| crystal | symmetry | method | remark | ΔH_mix relative to BaTiO3 (Pm-3m) and BaTiS3 (Pm-3m) [meV atom⁻¹] |
|---|---|---|---|---|
| BaTiSO2 | P4/mmm | MACE-MPA-0 (machine-learned potential) | doubtful: the cell and its end members may not have kept one structure | 196.4 |
| Ba2Ti2S5O | I4/mmm | r2SCAN | doubtful: the cell and its end members may not have kept one structure | 41.65 |
| BaTiS2O | P4/mmm | r2SCAN | doubtful: the cell and its end members may not have kept one structure | 48.13 |